First-principles data

transition-state theory on r2SCAN+rVV10 predicts that the reaction SiH2Cl2(g) → SiHCl2* + H* (dissociative adsorption) at two top atoms that surface each other across a trough (bare Si and bare Si) on otherwise hydrogen-terminated Si(110) surface (surface cell area 1.25 nm²) (remark: this method missed its lab check on barriers; a barrierless path may exist) has a common logarithm of the barrier-crossing frequency per free site, in s⁻¹, from the gas at 1 Torr and 400 °C of 3.1, a common logarithm of the barrier-crossing frequency per free site, in s⁻¹, from the gas at 1 Torr and 600 °C of 2.8, a common logarithm of the barrier-crossing frequency per free site, in s⁻¹, from the gas at 1 Torr and 800 °C of 2.7 and a common logarithm of the barrier-crossing frequency per free site, in s⁻¹, from the gas at 1 Torr and 1000 °C of 2.7.
transition-state theory on ωB97M-V//r2SCAN+rVV10 gives the reaction SiH4(g) + H* → SiH3* + H2(g) (exchange with a surface group; the molecule's H atom bonds to the surface group's H atom, and the rest of the molecule stays on the surface) at a surface N atom on H-covered GaN(000-1) (H on three top atoms in four, 1.05 nm² cell) (remark: not checked against measurements) a common logarithm of the barrier-crossing frequency per free site, in s⁻¹, from the gas at 1 Torr and 700 °C of 0.1, a common logarithm of the barrier-crossing frequency per free site, in s⁻¹, from the gas at 1 Torr and 900 °C of 0.6, a common logarithm of the barrier-crossing frequency per free site, in s⁻¹, from the gas at 1 Torr and 1100 °C of 1.0, a log k (base 10, s⁻¹) referenced to the adsorbed state, T = 700 °C of 8.1, a log k (base 10, s⁻¹) referenced to the adsorbed state, T = 900 °C of 8.9 and a log k (base 10, s⁻¹) referenced to the adsorbed state, T = 1100 °C of 9.4.
transition-state theory on HSE06-D3(BJ)//r2SCAN+rVV10 gives the reaction Si3H8(g) → SiH(SiH3)2* + H* (dissociative adsorption) at the two atoms of one dimer (bare Ge and bare Ge) on clean Ge(001)-2x1 (surface cell area 2.56 nm²) (remark: r2SCAN+rVV10 missed its lab check on barriers) a common logarithm of the barrier-crossing frequency per free site, in s⁻¹, from the gas at 1 Torr and 300 °C of 3.4, a common logarithm of the barrier-crossing frequency per free site, in s⁻¹, from the gas at 1 Torr and 400 °C of 2.9, a common logarithm of the barrier-crossing frequency per free site, in s⁻¹, from the gas at 1 Torr and 500 °C of 2.6, a log k (base 10, s⁻¹) referenced to the adsorbed state, T = 300 °C of 6.8, a log k (base 10, s⁻¹) referenced to the adsorbed state, T = 400 °C of 7.6 and a log k (base 10, s⁻¹) referenced to the adsorbed state, T = 500 °C of 8.1.
transition-state theory on ωB97M-V//r2SCAN+rVV10 predicts that the etch step *HfCl3 + HF(g) → *HfCl3-F + H (on 1 O) (HF splitting its H-F bond) on chlorinated monoclinic HfO2(-111), with 2.3 terminal Cl and 6.9 bridging Cl per nm² (1.31 nm² cell) (remark: not checked against measurements; includes the strain of a crowded layer) has a log10 of the gas-surface reaction rate per open site in s⁻¹ at 1 Torr and 25 °C, gas phase as the initial state of -11.2, a log10 of the gas-surface reaction rate per open site in s⁻¹ at 1 Torr and 250 °C, gas phase as the initial state of -5.5, a log10 of the gas-surface reaction rate per open site in s⁻¹ at 1 Torr and 600 °C, gas phase as the initial state of -2.4, a common logarithm of the elementary-step rate constant in s⁻¹ at 25 °C, referenced to the adsorbed state of -6.7, a common logarithm of the elementary-step rate constant in s⁻¹ at 250 °C, referenced to the adsorbed state of 1.2 and a common logarithm of the elementary-step rate constant in s⁻¹ at 600 °C, referenced to the adsorbed state of 5.3.